Computed values

transition-state theory on optB88-vdW//r2SCAN+rVV10 gives bis(cyclopentadienyl)dimethylhafnium adsorbed on a full inhibitor layer of (dimethylamino)trimethylsilane (bound by SiMe3(NMe2) → SiC5H14N* + ½ H2; 2.0 per nm²), less one molecule per cell, on clean (110) facet of W (1.48 nm² supercell) (remark: not checked against measurements; with estimated vibrations) an Arrhenius desorption activation energy of the intact molecule at 250 °C of 1.70 eV, a log10 k_des (k_des in s⁻¹) for desorption of the intact molecule at 150 °C of 0.0, a log10 k_des (k_des in s⁻¹) for desorption of the intact molecule at 250 °C of 3.9 and a log10 k_des (k_des in s⁻¹) for desorption of the intact molecule at 350 °C of 6.5.